First-principles data

| compound | case | functional | remark | electron energy at the peak of the ionization cross section [eV] |
|---|---|---|---|---|
| gaseous SiCl3(NCO) | name: trichloro(isocyanato)silane | binary-encounter-Bethe (BEB) theory on G0W0 levels//ωB97X-D3(BJ) | not checked against measurements | 76 |
| gaseous Be(OH) | name: hydroxoberyllium | binary-encounter-Bethe (BEB) theory on G0W0 levels//ωB97X-D3(BJ) | not checked against measurements | 70 |
| gaseous AlH(iPr) | name: hydrido(isopropyl)aluminium | binary-encounter-Bethe (BEB) theory on G0W0 levels//ωB97X-D3(BJ) | not checked against measurements | 64 |
| gaseous BF3(NCMe) | name: (acetonitrile)trifluoroboron | binary-encounter-Bethe (BEB) theory on G0W0 levels//ωB97X-D3(BJ) | not checked against measurements | 101 |
| gaseous SeBr | name: selenium monobromide | binary-encounter-Bethe (BEB) theory on G0W0 levels//ωB97X-D3(BJ) | not checked against measurements | 58 |
| gaseous Si(nPr)(OMe)3 | name: trimethoxy(propyl)silane | binary-encounter-Bethe (BEB) theory on G0W0 levels//ωB97X-D3(BJ) | not checked against measurements | 78 |
| gaseous Ga(allyl)2 | name: bis(allyl)gallium | binary-encounter-Bethe (BEB) theory on G0W0 levels//ωB97X-D3(BJ) | not checked against measurements | 70 |
| gaseous Mg(vinyl)2 | name: divinylmagnesium | binary-encounter-Bethe (BEB) theory on G0W0 levels//ωB97X-D3(BJ) | not checked against measurements | 64 |
| gaseous InH3(py) | name: trihydrido(pyridine)indium | binary-encounter-Bethe (BEB) theory on G0W0 levels//ωB97X-D3(BJ) | not checked against measurements | 74 |
| gaseous Se(NHMe)(NEtMe) | name: (ethylmethylamido)(methylamido)selenium | binary-encounter-Bethe (BEB) theory on G0W0 levels//ωB97X-D3(BJ) | not checked against measurements | 70 |
| gaseous isoprene | name: 2-methyl-1,3-butadiene | binary-encounter-Bethe (BEB) theory on G0W0 levels//ωB97X-D3(BJ) | not checked against measurements | 72 |
| gaseous AlMe2(NMe3) | name: dimethyl(trimethylamine)aluminium | binary-encounter-Bethe (BEB) theory on G0W0 levels//ωB97X-D3(BJ) | not checked against measurements | 67 |